Formula  Space group  Case  Method  Density of electronic states g(E) within roughly 0.4 eV on either side of the Fermi level [states/eV per atom]  ΔE relative to the Cmmm configuration [meV/atom]
HfTi2Zn2Al2  Cm  Cm ordering, 50% unlike pairs  DFT (PBEsol)  0.738  2.702